Computed values

We ran r2SCAN ΔSCF on r2SCAN+rVV10 geometries on a surface Hf atom (bonded to 6 O, and to N of the adsorbate; 1.0 Å below the adsorbate-free surface's top heavy atom) beside intact adsorbed HfCp(NMe2)3 on OH-terminated m-HfO2(001) (7.6 bridging OH nm⁻²) (surface coverage 0.95 nm⁻²) (remark: its lab check passed, but had no case like this; partly dissociated, with a bond stretched by over 18%; its calibration, in a metal, may not carry over; at best metastable, as a reacted form is lower; less sure for a transition metal in a compound) and found that its BE(Hf 4f7/2) relative to E_vac of the surface prior to adsorption (single-line experimental calibration) is 21.43 eV.